triclinic O3 Sr1 Te1 (No. 1); r²SCAN; r2SCAN-calculated ε_inf 3.50
half-Heusler LiZnP; r²SCAN; r2SCAN-calculated ε_inf 8.74
rhombohedral Au3 Cs3 Sb2 (No. 166); r²SCAN; r2SCAN-calculated ε_inf 7.30
beta-GaO(OH); r²SCAN; r2SCAN-calculated ε_inf 3.72
Hf2TiGeO8 (I-4); r²SCAN; r2SCAN-calculated ε_inf 4.86
chalcopyrite CuGaS2 (No. 122); r²SCAN; r2SCAN-calculated ε_inf 7.43; vs experimental value: electronic permittivity 6.15 (chalcopyrite)
rhombohedral Ba1 O6 Sn1 Zr2 (No. 160); r²SCAN; r2SCAN-calculated ε_inf 4.90
SrSnN2 (I-42d); r²SCAN; r2SCAN-calculated ε_inf 5.87
Zn3WN4 (P63mc); r²SCAN; r2SCAN-calculated ε_inf 6.22
tetragonal In1 Na1 Sn1 Te4 (No. 82); r²SCAN; r2SCAN-calculated ε_inf 7.22
tetragonal S1 Se1 Si1 (No. 98); r²SCAN; r2SCAN-calculated ε_inf 5.19
orthorhombic C1 N4 Th2 (No. 64); r²SCAN; r2SCAN-calculated ε_inf 6.00
monoclinic As1 Cs1 F4 (No. 4); r²SCAN; r2SCAN-calculated ε_inf 2.16
monoclinic Ca2 Ge1 O6 Ti1 (No. 14); r²SCAN; r2SCAN-calculated ε_inf 4.82
anatase TiO2 (No. 141); r²SCAN; r2SCAN-calculated ε_inf 6.01; vs experimental value: electronic permittivity 6.25 (anatase, single crystal, from square of refractive index)
tetragonal F4 K1 La1 (No. 141); r²SCAN; r2SCAN-calculated ε_inf 2.24
rhombohedral Ba2 O6 Pb1 W1 (No. 148); r²SCAN; r2SCAN-calculated ε_inf 5.30
hexagonal Ag1 As1 Sr1 (No. 194); r²SCAN; r2SCAN-calculated ε_inf 15.99
tetragonal B1 Na2 P2 Rb1 (No. 139); r²SCAN; r2SCAN-calculated ε_inf 4.26
orthorhombic As1 Cu1 Na2 (No. 63); r²SCAN; r2SCAN-calculated ε_inf 9.44
RbTl2BS3 (P21/m); r²SCAN; r2SCAN-calculated ε_inf 5.85
orthorhombic As1 Ga1 Te2 Zn2 (No. 44); r²SCAN; r2SCAN-calculated ε_inf 9.56
trigonal Br6 Cs2 Sn1 (No. 164); r²SCAN; r2SCAN-calculated ε_inf 3.41
rhombohedral Be1 O2 Sr1 (No. 167); r²SCAN; r2SCAN-calculated ε_inf 3.07
trigonal O6 Te1 W1 (No. 149); r²SCAN; r2SCAN-calculated ε_inf 5.57
BeF6 (I4/mmm); r²SCAN; r2SCAN-calculated ε_inf 1.74
trigonal Al1 Li1 Mo2 O8 (No. 164); r²SCAN; r2SCAN-calculated ε_inf 3.37
trigonal Ga1 H2 N1 (No. 164); r²SCAN; r2SCAN-calculated ε_inf 3.44
trigonal Mg1 S2 Tl2 (No. 164); r²SCAN; r2SCAN-calculated ε_inf 7.20
orthorhombic I1 Mg1 P1 Zn1 (No. 33); r²SCAN; r2SCAN-calculated ε_inf 4.77
orthorhombic Cs2 S3 Sn1 (No. 63); r²SCAN; r2SCAN-calculated ε_inf 4.04
rhombohedral Cs1 F3 (No. 166); r²SCAN; r2SCAN-calculated ε_inf 2.67